Calculations on the point defect H_i in LaTaO4 (lanthanum tantalate) (Cmc2_1) (in the growth regime where the defect forms most readily) with r²SCAN with HSE06 band edges (remark: The perfect crystal gains by a distortion that a defect or a carrier set off in another calculation, so it is probably unstable at 0 K, and these numbers are for the undistorted form) yield a defect formation enthalpy with the Fermi energy at midgap of 0.38 eV.